Computed values

Calculations on the reaction Zr(NMe2)4 → Zr(NMe2)3* + NMe2* (Zr(NMe2)4 = tetrakis(dimethylamido)zirconium) on bare Co(0001) surface (cell footprint 0.84 nm²) with rev-vdW-DF2//r2SCAN+rVV10 (remark: r2SCAN+rVV10 missed its lab check on barriers; crowded by its periodic images) yield an Ea from the adsorbed state of 0.51 eV and an apparent activation energy relative to the separated reactants of -1.85 eV.

Calculations on the ligand transfer F* + SiCl2(CH3)2 → Cl* + SiFCl(CH3)2, which hands Cl to a top Hf atom (originally bonded to 6 F) on (100)-oriented HfF4 surface (simulation cell with a 1.52 nm² cross-section parallel to the surface) with HSE06-D3(BJ)//r2SCAN+rVV10 (remark: r2SCAN+rVV10 missed its lab check on barriers) yield an intrinsic activation energy (relative to the adsorbed reactant) of 1.01 eV, an ETS relative to the separated reactants of 0.11 eV, a reverse activation energy from the adsorbed products of 0.99 eV and an overall barrier including desorption (largest rise from any state to a later one) of 1.01 eV.

Calculations on the reaction EtOH → OEt* + H* (by O-H scission; EtOH = ethanol) on a-Ta2O5 (4.7 OH/nm²) (cell footprint 1.27 nm²) with ωB97M-V//r2SCAN+rVV10 (remark: r2SCAN+rVV10 missed its lab check on barriers; a lower path may exist; one patch of a glass that a learned potential made; the slab has a lower form) yield an Ea from the adsorbed state of 0.88 eV and an apparent activation energy relative to the separated reactants of -0.37 eV.

With HSE06-D3(BJ)//r2SCAN+rVV10, we obtain for the ligand transfer F* + SiCl4 → Cl* + SiFCl3, which hands Cl to a top Hf atom (originally bonded to 6 F) on HfOF2 in the amorphous phase (simulation cell with a 1.39 nm² cross-section parallel to the surface) (remark: r2SCAN+rVV10 missed its lab check on barriers; a higher saddle may lie on the way; one site of one small amorphous model) an intrinsic activation energy (relative to the adsorbed reactant) of 0.98 eV, an ETS relative to the separated reactants of 0.30 eV, a reverse activation energy from the adsorbed products of 0.99 eV and an overall barrier including desorption (largest rise from any state to a later one) of 0.98 eV.

With rev-vdW-DF2//r2SCAN+rVV10, we obtain for the reaction NH3(g) → NH2* + H* (dissociative adsorption) at two neighbouring atoms of a step's edge (bare Si and bare Si) on stepped Si(001)-(2×1) with nonrebonded SB steps, H-terminated except at the reaction site (cell cross-section 4.73 nm² parallel to the surface) (remark: r2SCAN+rVV10 missed its lab check on barriers; a spin crossing wasn't calculated) an activation barrier from the adsorbed state of 0.41 eV, a TS energy vs. separated reactants of -1.11 eV and an Ea,rev of 1.34 eV.

With rev-vdW-DF2//r2SCAN+rVV10, we obtain for the reaction SiH3Cl(g) → SiH3* + Cl* (dissociative adsorption) at neighbouring atoms of two dimers in one row (bare Ge and bare Ge) on otherwise H-terminated Si(001)-(2×1) (cell cross-section 2.36 nm² parallel to the surface) (remark: r2SCAN+rVV10 missed its lab check on barriers) an activation barrier from the adsorbed state of 0.11 eV, a TS energy vs. separated reactants of -0.42 eV, an Ea,rev of 1.42 eV and a ΔE‡_overall, largest rise from any state to a subsequent one of 0.11 eV.

Calculations on the reaction C6H5S* + H2O → PhSH + OH* at a full inhibitor layer of benzenethiol (bound by PhSH + OH* → C6H5S* + H2O; 4.2 per nm²) on amorphous HfO2 with 6.7 OH per nm² (1.19 nm² cell) with rev-vdW-DF2//r2SCAN+rVV10 (remark: r2SCAN+rVV10 missed its lab check on layers' densities and losses; a higher saddle may lie on the way; an unconfirmed saddle; one patch of a glass that a learned potential made; the top comes before the co-reactant splits) yield an Ea from the adsorbed state of 1.24 eV and an apparent activation energy relative to the separated reactants of 0.27 eV.

Calculations on the reaction CH3O3S* + H* → MeSO3H at a full inhibitor layer of methanesulfonic acid (bound by MeSO3H + OH* → CH3SO3* + H2O; 3.4 per nm²) on a-SiO2 (4.1 OH/nm²) (cell footprint 1.45 nm²) with ωB97M-V//r2SCAN+rVV10 (remark: r2SCAN+rVV10 missed its lab check on layers' densities and losses; one patch of a glass that a learned potential made; the products lie above the transition state; the slab has a lower form) yield a kinetic barrier of 1.16 eV.

Calculations on the reaction Si (adatom) + Al (top layer) → Si (top layer) + Al (adatom) (an adatom's exchange into the top layer) on clean AlAs(110) (1.36 nm² cell) with HSE06-D3(BJ)//r2SCAN+rVV10 (remark: not checked against measurements; a structure isn't fully relaxed) yield an activation energy barrier (Ea) of 1.41 eV and an Ea,rev of 1.41 eV.

With rev-vdW-DF2//r2SCAN+rVV10, we obtain for the reaction WOCl4 → WOCl3* + Cl* on TiN (100), bare (cell footprint 1.16 nm²) (remark: r2SCAN+rVV10 missed its lab check on barriers) an Ea from the adsorbed state of 0.72 eV and an apparent activation energy relative to the separated reactants of -3.72 eV.

With HSE06-D3(BJ)//r2SCAN+rVV10, we obtain for the etch step *PH + HI(g) → I (on 1 P) + *PH-H (HI splitting its H-I bond) on InP(100)-(2×2), ending in P dimers with one H each (simulation cell with a 1.39 nm² cross-section parallel to the surface) (remark: not checked against measurements; a lower path may exist) an intrinsic activation energy (relative to the adsorbed reactant) of 1.04 eV, an ETS relative to the separated reactants of 0.61 eV and a reverse reaction barrier of 0.07 eV.

With HSE06-D3(BJ)//r2SCAN+rVV10 with a ωB97M-V cluster correction, we obtain for the etch step (*Ge)(*GeH)2GeH + H2O(g) + H2O(g) → (*Ge)(*GeH)GeH(OH) + *GeH2 + H2O(g) (H2O breaking the Ge-Ge chain bond, with a second H2O as the proton's relay) on Ge(110), with one H on each top Ge atom (1.36 nm² cell) (remark: r2SCAN+rVV10 missed its lab check on barriers) an energy barrier from the adsorbed reactants to the transition state of 2.23 eV, an ETS (relative to separated reactants) of 1.74 eV and a reverse activation energy relative to the adsorbed products of 1.10 eV.

With optB88-vdW//r2SCAN+rVV10, we obtain for the reaction RuCp2 → Ru(C5H5)* + C5H5* (RuCp2 = bis(cyclopentadienyl)ruthenium) on amorphous WO3 with 4.1 OH/nm² (model of the native oxide on W) (cell footprint 1.46 nm²) (remark: r2SCAN+rVV10 missed its lab check on barriers; from a constrained structure, not a true saddle; one patch of a glass that a learned potential made) an Ea from the adsorbed state of 3.55 eV and an apparent activation energy relative to the separated reactants of 2.42 eV.

With ωB97M-V//r2SCAN+rVV10, we obtain for the etch step HCl(g) → Cl (on 1 Ti) + H (on 1 O) (HCl splitting its H-Cl bond, starting over Ti and O) on fluorinated anatase TiO2(001), with 4.7 terminal F per nm² (simulation cell with a 1.28 nm² cross-section parallel to the surface) (remark: not checked against measurements) an intrinsic activation energy (relative to the adsorbed reactant) of 0.25 eV, an ETS relative to the separated reactants of 0.03 eV, a reverse reaction barrier of 0.65 eV and a max_(i<j) (Ej − Ei) along the reaction path of 0.25 eV.

Calculations on the ligand transfer F* + SiCl4 → Cl* + SiFCl3, which hands Cl to a top Si atom (originally bonded to 3 N and 1 F) on (0001) face of beta-Si3N4 bearing 6.0 fluorine atoms and 6.0 NH per square nanometer (simulation cell with a 1.50 nm² cross-section parallel to the surface) with HSE06-D3(BJ)//r2SCAN+rVV10 (remark: r2SCAN+rVV10 missed its lab check on barriers) yield an intrinsic activation energy (relative to the adsorbed reactant) of 2.39 eV, an ETS relative to the separated reactants of 1.93 eV, a reverse activation energy from the adsorbed products of 2.35 eV and an overall barrier including desorption (largest rise from any state to a later one) of 2.39 eV.

Calculations on the reaction In(CH3)3(g) + H* → In(CH3)2* + CH4(g) (exchange with a surface group; the molecule's C atom bonds to the surface group's H atom, and the rest of the molecule stays on the surface) at a surface N atom on H-terminated GaN(000-1) (0.75 ML H coverage, 1.05 nm² surface cell) with RPBE//r2SCAN+rVV10 (remark: not checked against measurements) yield an activation barrier from the adsorbed state of 1.26 eV, a TS energy vs. separated reactants of 0.80 eV and a reverse activation energy from the adsorbed products of 1.21 eV.

With r2SCAN+rVV10, we obtain for the reaction HfI4 → HfI3* + I* on bare W(110) surface (cell footprint 1.13 nm²) (remark: this method missed its lab check on barriers) an Ea from the adsorbed state of 0.34 eV and an apparent activation energy relative to the separated reactants of -5.19 eV.

Calculations on the reaction C2H5* → H* + C2H4(g) (β-hydride elimination; the group's β H atom goes to the Si atom that bore the alkyl) at two neighbouring top atoms (Si-C2H5 and Si-H) on 4H-SiC(0001), otherwise H-terminated (cell cross-section 0.98 nm² parallel to the surface) with r2SCAN+rVV10 (remark: not checked against measurements) yield an activation energy barrier (Ea) of 3.76 eV and a reverse activation energy from the adsorbed products of 2.44 eV.

With r2SCAN+rVV10, we obtain for the reaction O-H* + Ru(EtCp)2 → O-Ru(EtCp)* + EtCpH (Ru(EtCp)2 = bis(ethylcyclopentadienyl)ruthenium) at a full inhibitor layer of aniline (bound by aniline + OH* → C6H6N* + H2O; 4.5 per nm²), less one molecule per cell, on amorphous Al2O3 with 7.2 OH per nm² (1.11 nm² cell) (remark: not checked against measurements; a surface atom is drawn up, over an unknown barrier; crowded by its periodic images; from a constrained structure, not a true saddle; one patch of a glass that a learned potential made; the slab has a lower form) an Ea from the adsorbed state of 4.76 eV.

With r2SCAN+rVV10, we obtain for the reaction N2H4 → NH2* + NH2* (dissociative adsorption) on bare Mo(110) surface (cell cross-section 1.12 nm² parallel to the surface) (remark: this method missed its lab check on barriers) an activation barrier from the adsorbed state of 0.40 eV, a TS energy vs. separated reactants of -1.49 eV and an Ea,rev of 3.12 eV.

Calculations on the reaction NH3(g) + CH3* → NH2* + CH4(g) (exchange with a surface group; the molecule's H atom bonds to the surface group's C atom, and the rest of the molecule stays on the surface) at a surface Ga atom on otherwise H-covered GaN(0001), with one Al atom in the nearest like top site that isn't bonded to the site (H on three top atoms in four, a neighbouring Ga bears H, 1.05 nm² cell) with HSE06-D3(BJ)//r2SCAN+rVV10 (remark: not checked against measurements) yield an activation barrier from the adsorbed state of 1.60 eV, a TS energy vs. separated reactants of -0.41 eV and a reverse activation energy from the adsorbed products of 0.22 eV.

With HSE06-D3(BJ)//r2SCAN+rVV10, we obtain for the etch step *Al + *NH2 + HI(g) → *Al-I + NH3(g) (HI turning NH2 into NH3) on AlN(0001) with 75% of the top-layer Al atoms terminated by NH2 and 25% by NH3 (computational cell spanning 1.00 nm² in the surface plane) (remark: not checked against measurements; a higher saddle may lie on the way; the polar slab has an unscreened field; the saddle covers only a later part of the step; the saddle may be that of another motion) a forward barrier from the starting geometry of the path of 0.40 eV and an ETS (relative to separated reactants) of -0.19 eV.

Calculations on the reaction N-H* + HfCl4 → N-HfCl3* + HCl on a-Si2N2O (NH2: 1.7 nm⁻², OH: 3.4 nm⁻², NH: 3.4 nm⁻²) (cell footprint 1.18 nm²) with r2SCAN+rVV10 (remark: this method missed its lab check on barriers; a lower path may exist; includes a surface proton's move; its edge-sharing tetrahedra may be unusually reactive; one patch of a glass that a learned potential made; the slab has a lower form) yield an Ea from the adsorbed state of 1.61 eV.

Calculations on the reaction BuSH → SBu* + H* (by S-H scission; BuSH = butanethiol) on TiC (100), bare (cell footprint 1.21 nm²) with rev-vdW-DF2//r2SCAN+rVV10 (remark: r2SCAN+rVV10 missed its lab check on barriers) yield an Ea from the adsorbed state of 0.33 eV and an apparent activation energy relative to the separated reactants of -0.62 eV.

With optB88-vdW//r2SCAN+rVV10, we obtain for the reaction Ta(NMe2)5 → C10H29N5Ta* + H* (by C-H scission; Ta(NMe2)5 = pentakis(dimethylamido)tantalum) on bare Ru(0001) surface (cell footprint 1.01 nm²) (remark: r2SCAN+rVV10 missed its lab check on barriers) an Ea from the adsorbed state of 0.29 eV and an apparent activation energy relative to the separated reactants of -1.31 eV.

Calculations on the reaction Si2H6(g) → Si2H5* + H* (dissociative adsorption; Si2H5 goes to the Ga atom and H to the Si atom) at the two atoms of one dimer (bare Si and bare Ga) on adsorbate-free Si(001)-(2×1) (cell cross-section 2.36 nm² parallel to the surface) with r2SCAN+rVV10 (remark: this method missed its lab check on barriers; one fragment hasn't reached its own site) yield an activation barrier from the adsorbed state of 0.43 eV, a TS energy vs. separated reactants of -0.14 eV and a ΔE‡_overall, largest rise from any state to a subsequent one of 0.43 eV.

With r2SCAN+rVV10, we obtain for the reaction Si-O + H2O → Si-OH + H-O of one molecule with one Si-O bond in PSG with a 1:8 P:Si atomic ratio (modeled as Si32P4O74) (for the bond with the lowest-lying transition state identified) (remark: barely checked against measurements; the glass is a bond-switching model; probably about 0.2 eV too low, to judge by coupled cluster on molecules) an activation energy relative to the molecule's lowest-energy state next to the bond of 0.83 eV.

With r2SCAN+rVV10, we obtain for the reaction nPrCOOH → C4H7O2* + H* (by C-H scission; nPrCOOH = butanoic acid) on bare Cu(111) surface (cell footprint 0.88 nm²) (remark: this method missed its lab check on barriers) an Ea from the adsorbed state of 1.31 eV and an apparent activation energy relative to the separated reactants of 0.49 eV.

With rev-vdW-DF2//r2SCAN+rVV10, we obtain for the reaction CoCp(CO)2 → Co(C5H5)(CO)* + CO (CoCp(CO)2 = dicarbonyl(cyclopentadienyl)cobalt) on Cu2O(100) with 5.6 bridging OH/nm² (model of native copper oxide) (cell footprint 1.43 nm²) (remark: r2SCAN+rVV10 missed its lab check on barriers; a structure isn't fully relaxed) an Ea from the adsorbed state of 1.25 eV and an apparent activation energy relative to the separated reactants of 0.60 eV.

Calculations on the etch step *PtCl + *Cl → PtCl2(g) (the Pt is an adatom, and takes Cl from the terrace) on (111) surface of platinum carrying 3.7 Cl per nm² on the terrace (simulation cell with a 1.07 nm² cross-section parallel to the surface) with rev-vdW-DF2//r2SCAN+rVV10 (remark: not checked against measurements; a higher saddle may lie on the way; its electronic state is in doubt; the saddle may be that of another motion) yield a forward activation energy of 0.16 eV and a reverse activation energy from the adsorbed products of 0.39 eV.

Calculations on the etch step (*AsF)(*F)GaF2 → the surface without it + GaF3(g) (GaF3 leaving; once the site has reacted with 3 F2) on bare GaAs(110) (1.35 nm² cell) with rev-vdW-DF2//r2SCAN+rVV10 (remark: not checked against measurements; the products lie above the transition state; the saddle covers only part of the step) yield a forward activation energy of 0.23 eV and an overall barrier including desorption (largest rise from any state to a later one) of 1.22 eV.